Computed values

low-density non-crystalline InGaZnO₄ (mass density 4.75 g/cm³), O atom (neighbours Ga at 1.86 Å (which has 4 O), Ga at 1.86 Å (3 O), In at 2.11 Å (5 O); 2.97 Å from the defect) at interstitial H (charge -1; as H on metal; nearest metals Ga at 1.5 Å and In at 3.3 Å) | LAK on r2SCAN geometries (remark: such values missed their lab check; a learned potential made the glass; usually not the lowest form at this charge) | C_Q(¹⁷O) 4.45 MHz | quadrupole asymmetry parameter η 0.23